Computed values

According to r2SCAN-D4/SMD//B3LYP-D4 with no outer waters, the aqueous conversion of [CeF4(OH)(H2O)2]⁻ (pentagonal bipyramidal, singlet) to [CeF4(OH)]⁻ (trigonal bipyramidal, singlet) (water gained or lost referenced to the liquid) (remark: not checked against measurements) has a standard Gibbs free energy change at 25 °C of -2.3 kJ mol⁻¹.